Computed values

We ran ωB97M-V/SMD//B3LYP-D4 on the third transition state in the aqueous cleavage of the Al-O bond of Al(OH)2(H2O)-OAl(OH)2(H2O) (a cluster model of Al2O3) by H2O2 (keeping its O-O bond) (3 further explicit waters, etchant at 1 mol/L, a path on which the metal first binds the new group; at this point: Al-O breaks) and found that its Wiberg bond index of the Al–O bond to the leaving group is 0.13, its IAO atomic charge at the Al centre is 1.51 e and its partial charge on the leaving oxygen from intrinsic atomic orbital analysis is -0.89 e.